Simulation summary

rs-BaO (16-f.u. supercell, 1 Ba replaced with Ca), relaxed to zero stress
functional: HSE06 on r2SCAN+rVV10 geometries
remark: not checked against measurements
energy relative to 0.937 rock-salt BaO + 0.063 rock-salt CaO: 44.8 meV per formula unit

amorphous multicomponent oxide with In, Ga and Zn cations in a mole ratio of 1:4:1, Ga atom (bonded to 4 O at 1.84 to 1.93 Å), defect-free quenched configuration #4
functional: r2SCAN with semicore states
remark: such values missed their lab check; a learned potential made the glass; the sign means little, as η is near 1
quadrupole coupling C_Q of ⁷¹Ga: -18.2 MHz

hexagonal lanthanum sesquioxide, substitutional nitrogen on the oxygen site (NO), net magnetization 0 μB (q = +1), 1 μB (q = 0), metastable geometry for q = 0
functional: r2SCAN
remark: one charge is never the lowest (negative U); from an extrapolated curve; such values missed their lab check
relaxation energy (charge 0, from the geometry of charge +1): 0.92 eV
Huang Rhys factor (charge 0, from the geometry of charge +1): 37

amorphous multicomponent oxide with In, Ga and Zn cations in a mole ratio of 1:3:6, O atom (bonded to 1 Ga and 2 Zn; 3.19 Å from the defect) at an O vacancy holding one H (charge +1; as H on metal; the missing O was bonded to 1 Ga and 2 Zn; nearest metals Zn at 1.8 Å, Ga at 1.8 Å, Ga at 2.8 Å, Zn at 2.9 Å and Zn at 3.4 Å)
functional: r2SCAN
remark: such values missed their lab check; a learned potential made the glass
quadrupole coupling C_Q of ¹⁷O: 5.16 MHz
field-gradient asymmetry η: 0.29

hydroxyl-covered monoclinic HfO2(001) with 7.6 bridged OH groups per nm², band of the antisymmetric Hf-O stretch of O bonded to three Hf (the highest in wavenumber of 3 such; one mode per cell) at the reacting site before the step O-H* + (O)2HfCl2* → (O)3HfCl* + HCl (earlier: HfCl4 binds at O-H and loses Cl as HCl, then the grafted group loses Cl as HCl to another O-H; one surface proton had also moved), lateral cell size 1.1 nm²
functional: PBEsol
remark: such values missed their lab check in r2SCAN+rVV10
harmonic wavenumber: 730 cm-1

HfSiO4 (space group I41/amd), Ni migration by the interstitial mechanism, path: the lowest for long-range travel along one line, charge +2
functional: r2SCAN
remark: not checked against measurements
migration barrier: 0.80 eV
migration volume (positive if pressure raises the barrier): 2.3 Å³

2H-moly disulfide (space group P6_3/mmc, No. 194), oxygen-phosphorus pair (OS–PS), 2H polytype, at the measured lattice, charge -1, C3v symmetry, local vibrational mode: the 3rd highest of 3, mostly of atoms other than the defect's O and P, in a phonon gap
functional: HSE06
remark: its lab check passed, but had no case like this
harmonic wavenumber: 253 cm-1

amorphous multicomponent oxide with In, Ga and Zn cations in a mole ratio of 3:1:1, Zn atom (bonded to 4 O at 1.93 to 2.07 Å), defect-free quenched configuration #5
functional: LAK on r2SCAN geometries
remark: such values missed their lab check; a learned potential made the glass
quadrupole coupling C_Q of ⁶⁷Zn: -18.7 MHz

Ge(110), with one H on each top Ge atom, etch step (*Ge)(*GeH)2Ge(NH2) + HCl(g) → (*Ge)(*GeH)GeCl(NH2) + *GeH2 (HCl breaking the Ge-Ge chain bond), 1.36 nm² cell
functional: RPBE//r2SCAN+rVV10
remark: not checked against measurements; a proton is already shared or passed in the adsorbed state
adsorption energy before reaction (negative if bound): -0.29 eV

Al(N(CH3)2)2Cp adsorbed on NiAl(100) with Al termination
functional: optB88-vdW//rev-vdW-DF2
remark: the same calculation in rev-vdW-DF2 missed its lab check on binding energies; an adsorbate's ring lies on the surface, and has nearly left its metal
harmonic free energy of adsorption at 10 Pa (200 °C): -2.59 eV
harmonic free energy of adsorption at 10 Pa (300 °C): -2.20 eV
harmonic free energy of adsorption at 10 Pa (400 °C): -1.82 eV

gas-phase silylation Ir(EtCp)(CO)2 + SiH4 → Ir(SiH3)(CO)2 + EtCpH, EtCpH: 1-ethylcyclopentadiene
functional: ωB97M-V//ωB97X-D3(BJ)
Eckart tunneling factor at the highest transition state (100 °C): 1
Eckart tunneling factor at the highest transition state (200 °C): 1
Eckart tunneling factor at the highest transition state (300 °C): 1
Eckart tunneling factor at the highest transition state (400 °C): 1

(010) surface of fluorinated β-Ga2O3, 11.6 F atoms/nm², ligand transfer F* + AlCl(CH3)2 → Cl* + AlF(CH3)2, which hands Cl to a top Ga atom (originally bonded to 3 F and 2 O; already with 2 Cl in place of as many F), lateral cell area of 1.37 nm²
functional: HSE06-D3(BJ)//r2SCAN+rVV10
remark: not checked against measurements; the surface is metastable, as it has a lower form
energy of the most strongly bound state found (relative to the separated reactants): -2.75 eV